- GaBAl<sub>6</sub>N<sub>8</sub> (Pm): PET-OMAD-S (machine-learned potential) (remark: doubtful: the cell and its end members may not have kept one structure) alloy formation enthalpy from the Pm parent compounds GaAl<sub>3</sub>N<sub>4</sub> and BAl<sub>3</sub>N<sub>4</sub> 18.59 meV atom⁻¹